DFT results

gaseous Cu(O2CH)2, name: bis(formato)copper by binary-encounter-Bethe (BEB) theory on Hartree-Fock orbitals with an ωB97M-V threshold (remark: not checked against measurements; its ionization threshold is unsure; Hartree-Fock's electronic state may differ from DFT's) -> electron-impact TICS at 12 eV 0.140 Å², electron-impact TICS at 15 eV 0.692 Å², electron-impact TICS at 20 eV 2.28 Å², electron-impact TICS at 30 eV 5.60 Å², electron-impact TICS at 50 eV 9.15 Å², electron-impact TICS at 70 eV 10.6 Å²